DFT results

* Ni₄W in I4/m: DFT (PBEsol) resistivity from phonons at 300 K (in the basal plane) 32.34 μΩ cm, resistivity from phonons at 300 K (along c) 19.54 μΩ cm, electron-phonon coupling constant λ 0.215, electrons' mean free path at 300 K 5.028 nm
* Al₃PdMg₃Ge₂ in P6̄2m: DFT (r2SCAN) resistivity from phonons at 300 K (in the basal plane) 15.20 μΩ cm, resistivity from phonons at 300 K (along c) 10.02 μΩ cm, electron-phonon coupling constant λ 0.224, electrons' mean free path at 300 K 18.39 nm
* TiRu₂Hf in P4/mmm: DFT (PBEsol) resistivity from phonons at 300 K (in the basal plane) 5.940 μΩ cm, resistivity from phonons at 300 K (along c) 5.850 μΩ cm, electron-phonon coupling constant λ 0.142, electrons' mean free path at 300 K 34.38 nm
* heazlewoodite-type trinickel diselenide: DFT (r2SCAN) resistivity from phonons at 300 K (in the basal plane) 16.08 μΩ cm, resistivity from phonons at 300 K (along c) 18.16 μΩ cm, electron-phonon coupling constant λ 0.157, electrons' mean free path at 300 K 11.67 nm
* TaZrSi in I4/mmm: DFT (r2SCAN) resistivity from phonons at 300 K (in the basal plane) 15.96 μΩ cm, resistivity from phonons at 300 K (along c) 26.86 μΩ cm, electron-phonon coupling constant λ 0.320, electrons' mean free path at 300 K 9.722 nm
* TaNb2C3 in P-6m2, on the lattice of TaMo2C3: DFT (PBEsol) resistivity from phonons at 300 K (in the basal plane) 36.63 μΩ cm, resistivity from phonons at 300 K (along c) 54.23 μΩ cm, electron-phonon coupling constant λ 1.232, electrons' mean free path at 300 K 2.004 nm
* Al₂ZnMgSr in I4̄m2: DFT (r2SCAN) resistivity from phonons at 300 K (in the basal plane) 16.62 μΩ cm, resistivity from phonons at 300 K (along c) 11.97 μΩ cm, electron-phonon coupling constant λ 0.367, electrons' mean free path at 300 K 10.09 nm
* Ni2GaAl in P63/mmc: DFT (r2SCAN) resistivity from phonons at 300 K (in the basal plane) 5.878 μΩ cm, resistivity from phonons at 300 K (along c) 10.61 μΩ cm, electron-phonon coupling constant λ 0.224, electrons' mean free path at 300 K 13.61 nm
* Hf2PdAu3 in P4mm: DFT (r2SCAN) resistivity from phonons at 300 K (in the basal plane) 14.18 μΩ cm, resistivity from phonons at 300 K (along c) 123.3 μΩ cm, electron-phonon coupling constant λ 0.203, electrons' mean free path at 300 K 12.67 nm
* PtCoSi₄ in P4/mmm, at 12 GPa: DFT (r2SCAN) resistivity from phonons at 300 K (in the basal plane) 13.24 μΩ cm, resistivity from phonons at 300 K (along c) 16.04 μΩ cm, electron-phonon coupling constant λ 0.383, electrons' mean free path at 300 K 11.83 nm
* Cu₂ScBaGe₂ in P3̄m1, on the lattice of BaYCu2Ge2: DFT (PBEsol) resistivity from phonons at 300 K (in the basal plane) 31.84 μΩ cm, resistivity from phonons at 300 K (along c) 66.06 μΩ cm, electron-phonon coupling constant λ 0.358, electrons' mean free path at 300 K 7.496 nm
* GaZnTiHf in I4̄m2: DFT (r2SCAN) resistivity from phonons at 300 K (in the basal plane) 26.37 μΩ cm, resistivity from phonons at 300 K (along c) 69.34 μΩ cm, electron-phonon coupling constant λ 0.392, electrons' mean free path at 300 K 4.202 nm
* Al₂NbTi₅C₄ in P3m1: DFT (r2SCAN) resistivity from phonons at 300 K (in the basal plane) 32.97 μΩ cm, resistivity from phonons at 300 K (along c) 130.6 μΩ cm, electron-phonon coupling constant λ 0.372, electrons' mean free path at 300 K 6.516 nm
* RhPd in P4/mmm, on the lattice of RhNi: DFT (PBEsol) resistivity from phonons at 300 K (in the basal plane) 3.688 μΩ cm, resistivity from phonons at 300 K (along c) 3.464 μΩ cm, electron-phonon coupling constant λ 0.280, electrons' mean free path at 300 K 11.02 nm
* ScCuAg in I4mm: DFT (r2SCAN) resistivity from phonons at 300 K (in the basal plane) 10.37 μΩ cm, resistivity from phonons at 300 K (along c) 12.14 μΩ cm, electron-phonon coupling constant λ 0.176, electrons' mean free path at 300 K 14.95 nm
* Zn₂Au₂YSr in P3̄m1: DFT (r2SCAN) resistivity from phonons at 300 K (in the basal plane) 17.42 μΩ cm, resistivity from phonons at 300 K (along c) 67.95 μΩ cm, electron-phonon coupling constant λ 0.453, electrons' mean free path at 300 K 6.191 nm
* GaTa₂B in P6₃/mmc: DFT (r2SCAN) resistivity from phonons at 300 K (in the basal plane) 16.20 μΩ cm, resistivity from phonons at 300 K (along c) 12.52 μΩ cm, electron-phonon coupling constant λ 0.202, electrons' mean free path at 300 K 14.85 nm
* Al₂Ga₃Y in P3̄m1: DFT (r2SCAN) resistivity from phonons at 300 K (in the basal plane) 11.85 μΩ cm, resistivity from phonons at 300 K (along c) 24.24 μΩ cm, electron-phonon coupling constant λ 0.299, electrons' mean free path at 300 K 16.55 nm
* Al₂AgAu₂La in P3̄m1, on the lattice of SrAu2AgAl2: DFT (r2SCAN) resistivity from phonons at 300 K (in the basal plane) 16.41 μΩ cm, resistivity from phonons at 300 K (along c) 68.58 μΩ cm, electron-phonon coupling constant λ 0.519, electrons' mean free path at 300 K 7.000 nm
* HfNi2Cu in I4/mmm: DFT (r2SCAN) resistivity from phonons at 300 K (in the basal plane) 13.19 μΩ cm, resistivity from phonons at 300 K (along c) 9.867 μΩ cm, electron-phonon coupling constant λ 0.202, electrons' mean free path at 300 K 11.63 nm
* Sc4Al2CN in P-3m1, on the lattice of Sc4Ga2CN: DFT (PBEsol) resistivity from phonons at 300 K (in the basal plane) 48.27 μΩ cm, resistivity from phonons at 300 K (along c) 887.6 μΩ cm, electron-phonon coupling constant λ 0.833, electrons' mean free path at 300 K 2.433 nm
* MoNbTi₂N₄ in P6̄m2: DFT (r2SCAN) resistivity from phonons at 300 K (in the basal plane) 51.31 μΩ cm, resistivity from phonons at 300 K (along c) 683.3 μΩ cm, electron-phonon coupling constant λ 0.607, electrons' mean free path at 300 K 2.086 nm
* Hf₂C in R3̄m: DFT (r2SCAN) resistivity from phonons at 300 K (in the basal plane) 31.00 μΩ cm, resistivity from phonons at 300 K (along c) 52.17 μΩ cm, electron-phonon coupling constant λ 0.709, electrons' mean free path at 300 K 4.185 nm
* TiMo₃C₂Ge₂ in P3m1: DFT (r2SCAN) resistivity from phonons at 300 K (in the basal plane) 36.04 μΩ cm, resistivity from phonons at 300 K (along c) 65.17 μΩ cm, electron-phonon coupling constant λ 0.784, electrons' mean free path at 300 K 3.258 nm
* Al₃Hf₄ in P6/mmm: DFT (r2SCAN) resistivity from phonons at 300 K (in the basal plane) 32.94 μΩ cm, electrons' mean free path at 300 K 11.58 nm
* GaNbZrC in P6̄m2: DFT (r2SCAN) resistivity from phonons at 300 K (in the basal plane) 44.42 μΩ cm, resistivity from phonons at 300 K (along c) 72.67 μΩ cm, electron-phonon coupling constant λ 0.477, electrons' mean free path at 300 K 4.962 nm
* CdCa₄As in P4/mmm: DFT (r2SCAN) resistivity from phonons at 300 K (in the basal plane) 23.00 μΩ cm, resistivity from phonons at 300 K (along c) 99.69 μΩ cm, electron-phonon coupling constant λ 0.185, electrons' mean free path at 300 K 11.24 nm
* Sc₂Sb in P4/nmm: DFT (r2SCAN) resistivity from phonons at 300 K (in the basal plane) 33.82 μΩ cm, resistivity from phonons at 300 K (along c) 194.0 μΩ cm, electron-phonon coupling constant λ 0.272, electrons' mean free path at 300 K 4.332 nm
* VP in P-6m2: DFT (r2SCAN) resistivity from phonons at 300 K (in the basal plane) 33.46 μΩ cm, resistivity from phonons at 300 K (along c) 16.89 μΩ cm, electron-phonon coupling constant λ 0.123, electrons' mean free path at 300 K 13.48 nm
* CdZr₂Sc₂ in I4/mmm: DFT (r2SCAN) resistivity from phonons at 300 K (in the basal plane) 53.73 μΩ cm, resistivity from phonons at 300 K (along c) 199.9 μΩ cm, electron-phonon coupling constant λ 0.610, electrons' mean free path at 300 K 3.148 nm
* Sn₂Ti₃Zr₃P in P6̄2m: DFT (r2SCAN) (remark: doubtful) resistivity from phonons at 300 K (in the basal plane) 123.1 μΩ cm, resistivity from phonons at 300 K (along c) 25.61 μΩ cm, electron-phonon coupling constant λ 0.145, electrons' mean free path at 300 K 8.901 nm
* Ni₂NbTa in P4/mmm: DFT (r2SCAN) resistivity from phonons at 300 K (in the basal plane) 17.34 μΩ cm, resistivity from phonons at 300 K (along c) 14.91 μΩ cm, electron-phonon coupling constant λ 0.625, electrons' mean free path at 300 K 4.304 nm